Computed values

At the r2SCAN level, HfNiCu (Cmmm) shows an unscreened free-carrier plasma energy ħω_p of 4.20 eV, a smallest eigenvalue of the unscreened plasma frequency tensor of 3.57 eV, an energy of the lowest-lying plasmon of 12.50 eV, an opaque-surface solar absorptance α_sol of 51 %, a luminous transmittance T_lum for a 10 nm thin film of 25 % and an energy width ΔE of the hyperbolic window of 0.00 eV.
According to r2SCAN, Rh₂AgSn (No. 225) has an unscreened free-carrier plasma energy ħω_p of 5.07 eV, an energy of the lowest-lying plasmon of 15.91 eV, a plasmonic FOM (−Re ε/Im ε) at 633 nm of 0.30, an opaque-surface solar absorptance α_sol of 43 %, a luminous transmittance T_lum for a 10 nm thin film of 30 % and a ⟨ε2^inter⟩ (800–2500 nm) of 25.
According to r2SCAN, Y₃PdCd₃Ge₂ (No. 189) has an unscreened free-carrier plasma energy ħω_p of 2.64 eV, a smallest eigenvalue of the unscreened plasma frequency tensor of 2.10 eV, an energy of the lowest-lying plasmon of 12.42 eV, an opaque-surface solar absorptance α_sol of 50 %, a luminous transmittance T_lum for a 10 nm thin film of 26 % and an energy width ΔE of the hyperbolic window of 0.09 eV.
According to r2SCAN, LuNiAl₂ (No. 63) has an unscreened free-carrier plasma energy ħω_p of 4.17 eV, a smallest eigenvalue of the unscreened plasma frequency tensor of 3.26 eV, an energy of the lowest-lying plasmon of 15.64 eV, a plasmonic FOM (−Re ε/Im ε) at 633 nm of 0.11, an opaque-surface solar absorptance α_sol of 42 % and a luminous transmittance T_lum for a 10 nm thin film of 23 %.
According to r2SCAN, CaZnAl (No. 62) has an unscreened free-carrier plasma energy ħω_p of 3.87 eV, a smallest eigenvalue of the unscreened plasma frequency tensor of 3.09 eV, an energy of the lowest-lying plasmon of 12.42 eV, a plasmonic FOM (−Re ε/Im ε) at 633 nm of 0.13, an opaque-surface solar absorptance α_sol of 39 % and a luminous transmittance T_lum for a 10 nm thin film of 20 %.
At the r2SCAN level, SrMg6Ag4 (P-6m2) shows an unscreened free-carrier plasma energy ħω_p of 5.37 eV, a smallest eigenvalue of the unscreened plasma frequency tensor of 4.64 eV, an energy of the lowest-lying plasmon of 8.40 eV, a plasmonic FOM (−Re ε/Im ε) at 633 nm of 2.3, an opaque-surface solar absorptance α_sol of 17 % and a luminous transmittance T_lum for a 10 nm thin film of 41 %.
According to r2SCAN, Fe₄Ir₂AlSi (No. 115) has an unscreened free-carrier plasma energy ħω_p of 4.81 eV, an energy of the lowest-lying plasmon of 20.60 eV, a plasmonic FOM (−Re ε/Im ε) at 633 nm of 0.02, an opaque-surface solar absorptance α_sol of 43 %, a luminous transmittance T_lum for a 10 nm thin film of 19 % and an energy width ΔE of the hyperbolic window of 0.00 eV.
At the r2SCAN level, Y₂ZrIr₂ (No. 71) shows an unscreened free-carrier plasma energy ħω_p of 3.81 eV, a smallest eigenvalue of the unscreened plasma frequency tensor of 2.59 eV, an energy of the lowest-lying plasmon of 13.94 eV, a plasmonic FOM (−Re ε/Im ε) at 633 nm of 0.07, an opaque-surface solar absorptance α_sol of 42 % and a luminous transmittance T_lum for a 10 nm thin film of 23 %.
At the r2SCAN level, La₂Ir₃GaAl₄ (No. 115) shows an unscreened free-carrier plasma energy ħω_p of 3.98 eV, a smallest eigenvalue of the unscreened plasma frequency tensor of 2.66 eV, an energy of the lowest-lying plasmon of 14.88 eV, a plasmonic FOM (−Re ε/Im ε) at 633 nm of 0.16, an opaque-surface solar absorptance α_sol of 40 % and a luminous transmittance T_lum for a 10 nm thin film of 26 %.
At the r2SCAN level, CaAg₈ (No. 139) shows an unscreened free-carrier plasma energy ħω_p of 6.61 eV, a smallest eigenvalue of the unscreened plasma frequency tensor of 6.48 eV, an energy of the lowest-lying plasmon of 3.60 eV, a transparency window width above the plasmon energy of 0.00 eV, a plasmonic FOM (−Re ε/Im ε) at 633 nm of 2.7 and an opaque-surface solar absorptance α_sol of 15 %.
According to r2SCAN, LaYIn2 (Fm-3m) has an unscreened free-carrier plasma energy ħω_p of 3.65 eV, an energy of the lowest-lying plasmon of 10.27 eV, a plasmonic FOM (−Re ε/Im ε) at 633 nm of 0.27, an opaque-surface solar absorptance α_sol of 39 %, a luminous transmittance T_lum for a 10 nm thin film of 21 % and a ⟨ε2^inter⟩ (800–2500 nm) of 34.
According to r2SCAN, Zr₁₀RhSnSb₄ (No. 97) has an unscreened free-carrier plasma energy ħω_p of 2.25 eV, a smallest eigenvalue of the unscreened plasma frequency tensor of 1.58 eV, an energy of the lowest-lying plasmon of 16.88 eV, a plasmonic FOM (−Re ε/Im ε) at 633 nm of 0.14, an opaque-surface solar absorptance α_sol of 44 % and a luminous transmittance T_lum for a 10 nm thin film of 34 %.